Calculated properties

formula, symmetry, case, functional, result
Mg₄NiPdAl₂, #187, 1 + 1 superlattice, DFT-r2SCAN, computed bandgap 0.00 eV
CaMgPb₂P₄, #82, 1 + 1 superlattice, PET-OMAD-S+D3(BJ) (machine-learned potential), average volume per atom 27.2 A^3/atom